Calculated properties

At the r2SCAN+D3(BJ) level, a sheet of ordered In$_{0.5}$Ga$_{0.5}$Se [C2/m] (layer count 1) shows a harmonic average of the effective mass of holes over crystal directions of 2.891 m_e.

At the optB86b-vdW level, a neutral Sb vacancy (site 4 of 8) in In7AlSb8 [P1] (32-atom cell, from the pure elements) (remark: doubtful: it includes the strain energy of another functional's geometry) shows a ΔE$_{f}$ of 2.32 eV.